When BaPd3Al2 intermetallic (P6/mmm) is calculated with r2SCAN meta-GGA, the resistivity × MFP, worst axis is 56.7 ×10⁻¹⁶ Ω m².
We ran r2SCAN meta-GGA on Sr6Pt(CN2)2N3 (P21212) and found that its mean Bader atomic volume of strontium is 18.3 Å^3, its mean Bader atomic volume of platinum is 29.0 Å^3, its mean Bader atomic volume of carbon is 6.3 Å^3 and its mean Bader atomic volume of nitrogen is 18.6 Å^3.